Task: estimate the DFT-PBE result for Ba2SnPbO6 [P4/mmm, no. 123].
Answer: energy of formation -1.93 eV/atom

Q: What does MACE-MPA-0 (machine-learned potential) give for CuVS2 [P-3m1, no. 164] (remark: not the ground state)?
A: The energy of formation is -0.55 eV/atom.

Task: estimate the SevenNet-l3i5 (machine-learned potential) result for LaYAl2O6 [R32, no. 155].
Answer: energy of formation -3.29 eV/atom

Task: estimate the DFT-PBEsol result for LiPt3B [P6/mmm, no. 191].
Answer: energy of formation -0.46 eV/atom